HSE06 predicts that the oxygen-vacancy–nitrogen complex near the interface of Al2SiO5-capped GaN(0001) (Al2SiO5/GaN interface #1 (Ga-polar, (0001)), 0.8 Å on the amorphous Al2SiO5 side) (remark: one site in one model) has a net spin magnetic moment in charge state 0 of 1 μB, a shortest bond length of the N atom, to Al, charge state 0 of 1.875 Å, a q_IAO(N), charge state 0 of -0.68 e and a Hirshfeld spin population of the most spin-polarized atom, N, charge state 0 of 0.77 μB. HSE06+D3(BJ) gives Mo substituting for Al near the interface of amorphous Al2O3 on single-layer MoS2 (d = 2.3 Å from interface 1 into a-Al2O3, local coordination 4 × O) (remark: one site in one model) a net spin magnetic moment in charge state +2 of 1 μB, a shortest bond length of the Mo atom, to O, charge state +2 of 1.738 Å, a q_IAO(Mo), charge state +2 of 1.83 e and a Hirshfeld spin population of the most spin-polarized atom, Mo, charge state +2 of 0.79 μB.